Calculated properties

crystal, symmetry, system, method, remark, result
"SiF3CH3(ads) on HfSi(210) (Si-term., b < c < a)", -, -, rev-vdW-DF2, -, ΔZPE of adsorption 0.01 eV; total net Bader charge summed over the adsorbate atoms -0.07 e; Δφ on adsorption at 1.07 nm² per adsorbate -0.40 eV; highest harmonic vibrational frequency of the adsorbate 3037 cm^-1
bilayer of GaSe-type Ga2SSe (Se-Ga-Ga-S from the bottom) on GaSe in AbbA BaaB stacking, -, "stacking sequence read from the bottom up, capital letters denote anions, lattice-matched by strain", HSE06 on r2SCAN+rVV10 geometries, not checked against measurements, "vacuum-aligned VBM (upper-side vacuum as zero, at 0.17 of the Γ-to-K path) -6.283 eV; share of the VBM partial charge density in layer 1 from the bottom 49 %; share of the VBM partial charge density in layer 2 from the bottom 51 %; CBM energy at the Γ point referenced to the top-surface vacuum level -3.699 eV; contribution of layer 1 from the bottom to the conduction band minimum 21 %; contribution of layer 2 from the bottom to the conduction band minimum 79 %"
non-crystalline Ga-Zn oxide of metal composition Ga:Zn = 1:5, -, "O atom (bonded to 4 Zn; 2.69 Å from the defect) at an O vacancy holding one H (charge +1; as H on metal; the missing O was bonded to 1 Ga and 3 Zn; nearest metals Ga at 1.8 Å, Zn at 2.1 Å, Zn at 2.6 Å, Zn at 2.8 Å and Ga at 3.2 Å)", LAK on r2SCAN geometries, such values missed their lab check; a learned potential made the glass, electric quadrupole coupling constant C_Q of the O-17 nucleus -2.88 MHz
non-crystalline In–Ga–Zn oxide with [In]:[Ga]:[Zn] = 10:1:1, -, "O atom (neighbours Ga at 1.90 Å (which has 4 O), Zn at 2.03 Å (5 O), In at 2.20 Å (3 O), In at 2.29 Å (5 O); 4.51 Å from the defect) at an O vacancy holding one H (charge 0; as H on metal; the missing O was bonded to 3 In and 1 Ga; nearest metals Ga at 1.8 Å, In at 2.3 Å, In at 2.5 Å, In at 2.8 Å and In at 3.5 Å)", LAK on r2SCAN geometries, a learned potential made the glass; it may ionize in a larger cell; this form is never the stable one in HSE06, s-orbital spin population in the atom's PAW sphere 0.005 electrons; p-projected spin density integrated over the atomic PAW sphere 0.054 electrons
gaseous SeMe(vinyl), -, name: methyl(vinyl)selenium, binary-encounter-Bethe (BEB) theory on G0W0 levels//ωB97X-D3(BJ), not checked against measurements, electron-impact total ionization cross section (TICS) at 10 eV 0.494 Å²; electron-impact total ionization cross section (TICS) at 12 eV 1.19 Å²; electron-impact total ionization cross section (TICS) at 15 eV 2.78 Å²; electron-impact total ionization cross section (TICS) at 20 eV 5.74 Å²; electron-impact total ionization cross section (TICS) at 30 eV 9.78 Å²; electron-impact total ionization cross section (TICS) at 50 eV 12.7 Å²
4H-silicon carbide, "P63mc, No. 186", "C(i)-Si(C) pair, 4H polytype, charge +1, spin 1/2, on the quasi-cubic site of C, about Cs symmetry, nucleus: C with 1 C at 1.43 Å and 3 Si at 1.81 to 1.85 Å, 1.43 Å from the atom with the most spin", HSE06 hybrid DFT, this charge is never the stable one, A(¹³C) principal value (smallest in magnitude) -0.15 MHz; middle principal component of the carbon-13 HFC tensor (ordered by magnitude) -19.9 MHz; A(¹³C) principal value (largest in magnitude) -22.9 MHz; core-polarization contribution to the ¹³C isotropic hyperfine coupling constant -6.03 MHz
wurtzite gallium nitride, "P63mc, No. 186", "V(N)-As(N) pair, spin state with total moment 1 μB for defect charge +2 and 0 μB for defect charge +1", DD-r2SCAN, "one charge is never the lowest (negative U); such barriers missed their lab check, and real ones can be far lower", "classical electron-capture energy barrier from the crossing of the configuration-coordinate curves, initial charge +2 1.36 eV; Eb (Marcus), electron capture, q = +2 1.69 eV; ΔEb for h⁺ capture (Marcus), initial charge state +1 0.00 eV"
"Ge(100)-(2×1), with one SH and one H on each dimer, and every SH on the same side of the row", -, "etch step (*Ge)2(*GeH)Ge(SH) + HF(g) + HF(g) → (*Ge)2GeF(SH) + *GeH2 + HF(g) (HF breaking the Ge-Ge dimer bond, with a second HF as the proton's relay), at a site where one Ge atom starts bonded to S at 2.26, Ge at 2.45, Ge at 2.46, Ge at 2.50 Å, 1.28 nm² cell", HSE06-D3(BJ)//r2SCAN+rVV10 with a ωB97M-V cluster correction, r2SCAN+rVV10 missed its lab check on barriers; the relay never takes the proton, "activation energy Ea, referenced to the adsorbed state 1.80 eV; ETS − E_separated reactants 0.96 eV; reverse barrier height referenced to the adsorbed products 1.81 eV"
hexagonal La2O3, P-3m1, "N on O's site, net spin 1 μB at charge +4 and 2 μB at charge +3, in a metastable form at charge +4", HSE06 hybrid DFT, "may be a broken-symmetry spin state; one charge is never the lowest (negative U); the carrier changes its orbital on the way; the host also self-traps holes; such barriers missed their lab check, and real ones can be far lower", "classical activation energy for hole capture at charge +3, from the CC diagram 0.17 eV; ΔEb for h⁺ capture (Marcus), initial charge state +3 0.15 eV"
"(Y, Mo) co-doped monoclinic Hf0.5Zr0.5O2 (P21/c) with 12.5% Y and 6.25% Mo on the cation sites", -, "fully relaxed Hf13Zr13Y4Mo2O64 supercell, one special quasi-random structure", DFT (PBEsol), not checked against measurements, shortest pseudocubic lattice parameter 5.139 Å; intermediate edge length of the pseudocubic cell 5.217 Å; length of the longest pseudocubic cell edge 5.292 Å
the third transition state in the aqueous cleavage of the Si-O bond of Si(OSiH3)2(OH)-OH (a cluster model of SiO2) by HF with H3PO4, -, "3 further explicit waters, etchant at 1 mol/L, its parts already together, associative path; at this point: Si-O breaks", B3LYP-D4/C-PCM, -, Si–O distance to the leaving group 2.288 Å; unsigned wavenumber of the imaginary mode 121 cm^-1
non-crystalline Ga-Zn oxide of metal composition Ga:Zn = 5:1, -, "Ga atom (with a share of the trapped electrons; neighbours O at 1.86, 1.88 and 1.90 Å; nearest metal Ga at 2.43 Å; 1.55 Å from the defect) at an O vacancy holding one H (charge -1; as H on metal; the missing O was bonded to 3 Ga; nearest metals Ga at 1.5 Å, Ga at 1.5 Å, Ga at 1.8 Å, Ga at 3.3 Å and Ga at 3.5 Å)", r2SCAN meta-GGA, a learned potential made the glass; metals trap two of the electrons, increase in s-electron count within the atomic sphere relative to the same atom without the defect 0.06
α-cristobalite SiO2(101) with 4.9 single silanols per nm², -, "C atom (in a molecule with no bond to the surface; bonded to 3 H and C; one of 2 alike) of intact adsorbed HNEt2, coverage 0.61 per nm²", HSE06 ΔSCF on r2SCAN+rVV10 geometries, "not checked against measurements; at best metastable, as a reacted form is lower", core-level C 1s binding-energy shift (relative to C bonded to 3 H and C in gaseous HNEt2) -0.05 eV
Si-O hydrolysis step in acidic wet etching of SiO2 (modeled by the Si(OSiH3)(OH)2-OSiH3 cluster) with aqueous H3O⁺, -, "with 6 extra explicit water molecules and 1 M etchant, via an associative route", PBE0-D3(BJ)/SMD//B3LYP-D4, "this method missed its lab check; probably too high, as the hydronium must stay beside the bond", "ΔG(separated reactants → reactant complex) at 25 °C 12.7 kJ mol⁻¹; Gibbs free energy of the first intermediate (adduct) relative to the separated reactants at 25 °C 72.3 kJ mol⁻¹; ΔG of TS2 vs. separated reactants (H transfer, 25 °C) 81.1 kJ mol⁻¹; Gibbs free energy change from the separated reactants to the second intermediate, an adduct, at 25 °C 81.6 kJ mol⁻¹; product-complex free energy at 25 °C, referenced to the free reactants 30.5 kJ mol⁻¹"
"reactant-side complex (gas-phase oxidative addition, RhCl(CO)2 + H2S → RhH(SH)Cl(CO)2)", -, multiplicity = 1, ωB97X-D3(BJ), -, entropy relative to the separated reactants at 298 K and 1 bar -143.3 J/(mol K); Hirshfeld partial charge summed over the first reactant's atoms -0.23 e
additional titanium atom in the amorphous HfSiO4 matrix, -, "charge state +3, EF at midgap, averaged over the lowest-energy site of each cell", r2SCAN+rVV10 on r2SCAN geometries, not checked against measurements; a learned potential made the glass, heat of solution relative to bulk Ti -2.02 eV; solution energy relative to a free Ti atom -6.90 eV